First-principles data

[DFT-r2SCAN] GaAlAs₂ in the P-4m2 structure with 12.5% Be occupancy of the Al sublattice (1.4×10²¹ cm⁻³), ordered alloy, neutral dopants in a periodic supercell, undoped r2SCAN lattice parameters (remark: not checked against measurements): Δ(EV − EF) due to SOC for the undoped host with rigid bands at the same hole concentration p = 0.094 eV